DFT results

We ran HSE06+SOC on electrons in inverse perovskite Sr3GeO in Pnma and found that its Seebeck coefficient at 900 K (doping 1e+21 per cm³) is -69 μV/K.
We ran r²SCAN+SOC on holes in BaNb2O3(PO4)2 in R-3c (remark: The holes are so heavy that they may hop rather than move in bands, which the calculation assumes) and found that its Seebeck coefficient at 900 K (doping 1e+18 per cm³) is 852 μV/K, its Seebeck coefficient at 900 K (doping 1e+19 per cm³) is 653 μV/K, its Seebeck coefficient at 900 K (doping 1e+20 per cm³) is 455 μV/K and its Seebeck coefficient at 900 K (doping 1e+21 per cm³) is 257 μV/K.
We ran HSE06+SOC on electrons in hexagonal zinc sulfide (ZnS) in P63mc and found that its Seebeck coefficient at 900 K (doping 1e+18 per cm³) is -431 μV/K, its Seebeck coefficient at 900 K (doping 1e+19 per cm³) is -238 μV/K and its Seebeck coefficient at 900 K (doping 1e+20 per cm³) is -86 μV/K.
We ran HSE06+SOC on holes in beta-cadmium diphosphide and found that its Seebeck coefficient at 900 K (doping 1e+18 per cm³) is 745 μV/K, its Seebeck coefficient at 900 K (doping 1e+19 per cm³) is 547 μV/K, its Seebeck coefficient at 900 K (doping 1e+20 per cm³) is 349 μV/K and its Seebeck coefficient at 900 K (doping 1e+21 per cm³) is 158 μV/K.
When holes in rhombohedral Bi3InTe6 in R3m is calculated with r²SCAN+SOC (remark: The undoped crystal's own electrons and holes change the coefficient by 10 μV/K or more up to 10¹⁹ per cm³ at 300 K, up to 10²⁰ at 600 K and up to 10²⁰ at 900 K, and the second set's often at heavier doping and lower temperature too. Those values, of which some even have their sign reversed, hang on the gap, and on giving electrons and holes the same relaxation time. r2SCAN usually makes a gap too narrow. HSE06 gives these bands a gap of 0.03 eV), the Seebeck coefficient at 900 K (doping 1e+18 per cm³) is -74 μV/K, the Seebeck coefficient at 900 K (doping 1e+19 per cm³) is -57 μV/K, the Seebeck coefficient at 900 K (doping 1e+20 per cm³) is 95 μV/K and the Seebeck coefficient at 900 K (doping 1e+21 per cm³) is 126 μV/K.
We ran HSE06+SOC on electrons in hexagonal gallium(III) sulfide and found that its Seebeck coefficient at 900 K (doping 1e+18 per cm³) is -493 μV/K, its Seebeck coefficient at 900 K (doping 1e+19 per cm³) is -300 μV/K, its Seebeck coefficient at 900 K (doping 1e+20 per cm³) is -146 μV/K and its Seebeck coefficient at 900 K (doping 1e+21 per cm³) is -90 μV/K.
When electrons in monoclinic AsTeSe3 in P21/m is calculated with r²SCAN+SOC (remark: The undoped crystal's own electrons and holes change the coefficient by 10 μV/K or more up to 10²¹ per cm³ at 300 K, up to 10²¹ at 600 K and up to 10²¹ at 900 K, and the second set's often at heavier doping and lower temperature too. Those values, of which some even have their sign reversed, hang on the overlap, and on giving electrons and holes the same relaxation time. r2SCAN can close a real gap. HSE06 gives these bands no gap), the Seebeck coefficient at 900 K (doping 1e+19 per cm³) is 3 μV/K, the Seebeck coefficient at 900 K (doping 1e+20 per cm³) is 3 μV/K and the Seebeck coefficient at 900 K (doping 1e+21 per cm³) is 5 μV/K.
We ran HSE06+SOC on holes in trigonal SrBi2O6 in P-31m (remark: The holes are so heavy that they may hop rather than move in bands, which the calculation assumes) and found that its Seebeck coefficient at 900 K (doping 1e+18 per cm³) is 930 μV/K, its Seebeck coefficient at 900 K (doping 1e+19 per cm³) is 732 μV/K, its Seebeck coefficient at 900 K (doping 1e+20 per cm³) is 533 μV/K and its Seebeck coefficient at 900 K (doping 1e+21 per cm³) is 336 μV/K.
When holes in orthorhombic ScNiSi3 in Cmmm is calculated with r²SCAN+SOC (remark: The undoped crystal's own electrons and holes change the coefficient by 10 μV/K or more up to 10²¹ per cm³ at 300 K, up to 10²¹ at 600 K and up to 10²¹ at 900 K, and the second set's often at heavier doping and lower temperature too. Those values hang on the overlap, and on giving electrons and holes the same relaxation time), the Seebeck coefficient at 900 K (doping 1e+18 per cm³) is 9 μV/K, the Seebeck coefficient at 900 K (doping 1e+19 per cm³) is 9 μV/K, the Seebeck coefficient at 900 K (doping 1e+20 per cm³) is 9 μV/K and the Seebeck coefficient at 900 K (doping 1e+21 per cm³) is 8 μV/K.
We ran HSE06+SOC on holes in Ba2SnS3F2 in Pnma and found that its Seebeck coefficient at 900 K (doping 1e+18 per cm³) is 759 μV/K, its Seebeck coefficient at 900 K (doping 1e+19 per cm³) is 561 μV/K, its Seebeck coefficient at 900 K (doping 1e+20 per cm³) is 364 μV/K and its Seebeck coefficient at 900 K (doping 1e+21 per cm³) is 177 μV/K.
When electrons in monoclinic BaRh2Si9 in C2/c is calculated with r²SCAN+SOC (remark: The undoped crystal's own electrons and holes change the coefficient by 10 μV/K or more up to 10¹⁹ per cm³ at 300 K, up to 10²⁰ at 600 K and up to 10²⁰ at 900 K, and the second set's often at heavier doping and lower temperature too. Those values, of which some even have their sign reversed, hang on the gap, and on giving electrons and holes the same relaxation time. HSE06 gives these bands a gap of 0.33 eV), the Seebeck coefficient at 900 K (doping 1e+18 per cm³) is 69 μV/K, the Seebeck coefficient at 900 K (doping 1e+19 per cm³) is 58 μV/K and the Seebeck coefficient at 900 K (doping 1e+20 per cm³) is -45 μV/K.
When electrons in half-Heusler TiRhBi is calculated with HSE06+SOC, the Seebeck coefficient at 900 K (doping 1e+18 per cm³) is -492 μV/K, the Seebeck coefficient at 900 K (doping 1e+19 per cm³) is -642 μV/K, the Seebeck coefficient at 900 K (doping 1e+20 per cm³) is -450 μV/K and the Seebeck coefficient at 900 K (doping 1e+21 per cm³) is -255 μV/K.
When holes in 6H-cadmium iodide in P3m1 is calculated with r²SCAN+SOC, the Seebeck coefficient at 900 K (doping 1e+18 per cm³) is 766 μV/K, the Seebeck coefficient at 900 K (doping 1e+19 per cm³) is 568 μV/K, the Seebeck coefficient at 900 K (doping 1e+20 per cm³) is 372 μV/K and the Seebeck coefficient at 900 K (doping 1e+21 per cm³) is 189 μV/K.
We ran HSE06+SOC on electrons in rhombohedral Bi2Se2S in R-3m and found that its Seebeck coefficient at 900 K (doping 1e+18 per cm³) is -68 μV/K.
When holes in tetragonal SrAg2O4 in I41/a is calculated with HSE06+SOC (remark: The holes are so heavy that they may hop rather than move in bands, which the calculation assumes), the Seebeck coefficient at 900 K (doping 1e+18 per cm³) is 879 μV/K, the Seebeck coefficient at 900 K (doping 1e+19 per cm³) is 680 μV/K, the Seebeck coefficient at 900 K (doping 1e+20 per cm³) is 482 μV/K and the Seebeck coefficient at 900 K (doping 1e+21 per cm³) is 285 μV/K.
When holes in orthorhombic Li4Ba3Sb4 in Immm is calculated with HSE06+SOC, the Seebeck coefficient at 900 K (doping 1e+18 per cm³) is -5 μV/K and the Seebeck coefficient at 900 K (doping 1e+19 per cm³) is 5 μV/K.
We ran HSE06+SOC on holes in monoclinic barium iodate (Ba(IO3)2) in C2/c and found that its Seebeck coefficient at 900 K (doping 1e+18 per cm³) is 776 μV/K, its Seebeck coefficient at 900 K (doping 1e+19 per cm³) is 578 μV/K, its Seebeck coefficient at 900 K (doping 1e+20 per cm³) is 380 μV/K and its Seebeck coefficient at 900 K (doping 1e+21 per cm³) is 184 μV/K.
We ran HSE06+SOC on holes in monoclinic La3AgO6 in P2/m and found that its Seebeck coefficient at 900 K (doping 1e+18 per cm³) is 814 μV/K, its Seebeck coefficient at 900 K (doping 1e+19 per cm³) is 615 μV/K, its Seebeck coefficient at 900 K (doping 1e+20 per cm³) is 418 μV/K and its Seebeck coefficient at 900 K (doping 1e+21 per cm³) is 227 μV/K.
We ran r²SCAN+SOC on holes in trigonal SnAs4Se7 in P-3m1 (remark: The undoped crystal's own electrons and holes change the coefficient by 10 μV/K or more up to 10¹⁸ per cm³ at 300 K, up to 10¹⁹ at 600 K and up to 10²⁰ at 900 K, and the second set's often at heavier doping and lower temperature too. Those values, of which some even have their sign reversed, hang on the gap, and on giving electrons and holes the same relaxation time. r2SCAN usually makes a gap too narrow. HSE06 gives these bands a gap of 0.42 eV) and found that its Seebeck coefficient at 900 K (doping 1e+18 per cm³) is -50 μV/K and its Seebeck coefficient at 900 K (doping 1e+19 per cm³) is 17 μV/K.
We ran r²SCAN+SOC on holes in monoclinic Ge5Te4Se in C2/m (remark: The undoped crystal's own electrons and holes change the coefficient by 10 μV/K or more up to 10¹⁸ per cm³ at 300 K, up to 10¹⁹ at 600 K and up to 10²⁰ at 900 K, and the second set's often at heavier doping and lower temperature too. Those values hang on the gap, and on giving electrons and holes the same relaxation time. r2SCAN usually makes a gap too narrow. HSE06 gives these bands a gap of 0.27 eV) and found that its Seebeck coefficient at 900 K (doping 1e+18 per cm³) is 44 μV/K and its Seebeck coefficient at 900 K (doping 1e+19 per cm³) is 76 μV/K.
When electrons in orthorhombic molybdenum digermanide (MoGe2) in Pnma is calculated with r²SCAN+SOC (remark: The undoped crystal's own electrons and holes change the coefficient by 10 μV/K or more up to 10²⁰ per cm³ at 300 K, up to 10²⁰ at 600 K and up to 10²¹ at 900 K, and the second set's often at heavier doping and lower temperature too. Those values, of which some even have their sign reversed, hang on the overlap, and on giving electrons and holes the same relaxation time), the Seebeck coefficient at 900 K (doping 1e+18 per cm³) is -7 μV/K.
We ran HSE06+SOC on holes in tetragonal CuCd2GaSe4 in I-42m and found that its Seebeck coefficient at 900 K (doping 1e+18 per cm³) is 704 μV/K, its Seebeck coefficient at 900 K (doping 1e+19 per cm³) is 508 μV/K, its Seebeck coefficient at 900 K (doping 1e+20 per cm³) is 314 μV/K and its Seebeck coefficient at 900 K (doping 1e+21 per cm³) is 149 μV/K.
When electrons in trigonal CaSb4Te7 in P-3m1 is calculated with HSE06+SOC, the Seebeck coefficient at 900 K (doping 1e+18 per cm³) is -20 μV/K.
We ran HSE06+SOC on electrons in tetragonal AgCu2SbSe4 in I-42m and found that its Seebeck coefficient at 900 K (doping 1e+18 per cm³) is -117 μV/K, its Seebeck coefficient at 900 K (doping 1e+19 per cm³) is -204 μV/K and its Seebeck coefficient at 900 K (doping 1e+20 per cm³) is -162 μV/K.
We ran r²SCAN+SOC on electrons in Sn5TeSe4 in C2/m (remark: The undoped crystal's own electrons and holes change the coefficient by 10 μV/K or more up to 10¹⁸ per cm³ at 300 K, up to 10¹⁹ at 600 K and up to 10²⁰ at 900 K, and the second set's often at heavier doping and lower temperature too. Those values hang on the gap, and on giving electrons and holes the same relaxation time. r2SCAN usually makes a gap too narrow. HSE06 gives these bands a gap of 0.14 eV) and found that its Seebeck coefficient at 900 K (doping 1e+21 per cm³) is -93 μV/K.
When holes in rucklidgeite (PbBi2Te4) is calculated with HSE06+SOC, the Seebeck coefficient at 900 K (doping 1e+21 per cm³) is 117 μV/K.
When holes in trigonal CoInTeO6 in P312 is calculated with HSE06+SOC, the Seebeck coefficient at 900 K (doping 1e+18 per cm³) is 860 μV/K, the Seebeck coefficient at 900 K (doping 1e+19 per cm³) is 662 μV/K, the Seebeck coefficient at 900 K (doping 1e+20 per cm³) is 463 μV/K and the Seebeck coefficient at 900 K (doping 1e+21 per cm³) is 266 μV/K.
We ran HSE06+SOC on holes in tetragonal BaCu2S2 in I4/mmm and found that its Seebeck coefficient at 900 K (doping 1e+18 per cm³) is 804 μV/K, its Seebeck coefficient at 900 K (doping 1e+19 per cm³) is 610 μV/K, its Seebeck coefficient at 900 K (doping 1e+20 per cm³) is 412 μV/K and its Seebeck coefficient at 900 K (doping 1e+21 per cm³) is 219 μV/K.
When holes in orthorhombic LuAP (LuAlO3) in Imma is calculated with HSE06+SOC, the Seebeck coefficient at 900 K (doping 1e+18 per cm³) is 794 μV/K, the Seebeck coefficient at 900 K (doping 1e+19 per cm³) is 596 μV/K, the Seebeck coefficient at 900 K (doping 1e+20 per cm³) is 400 μV/K and the Seebeck coefficient at 900 K (doping 1e+21 per cm³) is 218 μV/K.
We ran HSE06+SOC on electrons in monoclinic sodium yttrium oxide (NaYO2) in C2/c and found that its Seebeck coefficient at 900 K (doping 1e+18 per cm³) is -651 μV/K, its Seebeck coefficient at 900 K (doping 1e+19 per cm³) is -455 μV/K, its Seebeck coefficient at 900 K (doping 1e+20 per cm³) is -276 μV/K and its Seebeck coefficient at 900 K (doping 1e+21 per cm³) is -134 μV/K.
We ran r²SCAN+SOC on electrons in trigonal GeAs4Te7 in P-3m1 (remark: The undoped crystal's own electrons and holes change the coefficient by 10 μV/K or more up to 10¹⁸ per cm³ at 300 K, up to 10¹⁹ at 600 K and up to 10²⁰ at 900 K, and the second set's often at heavier doping and lower temperature too. Those values, of which some even have their sign reversed, hang on the gap, and on giving electrons and holes the same relaxation time. r2SCAN usually makes a gap too narrow) and found that its Seebeck coefficient at 900 K (doping 1e+18 per cm³) is -7 μV/K and its Seebeck coefficient at 900 K (doping 1e+19 per cm³) is -33 μV/K.
When holes in trigonal Pb2Bi2Se5 in P-3m1 is calculated with r²SCAN+SOC (remark: The undoped crystal's own electrons and holes change the coefficient by 10 μV/K or more up to 10¹⁸ per cm³ at 300 K, up to 10¹⁹ at 600 K and up to 10²⁰ at 900 K, and the second set's often at heavier doping and lower temperature too. Those values hang on the gap, and on giving electrons and holes the same relaxation time. r2SCAN usually makes a gap too narrow. HSE06 gives these bands a gap of 0.30 eV), the Seebeck coefficient at 900 K (doping 1e+18 per cm³) is 68 μV/K, the Seebeck coefficient at 900 K (doping 1e+19 per cm³) is 150 μV/K and the Seebeck coefficient at 900 K (doping 1e+21 per cm³) is 138 μV/K.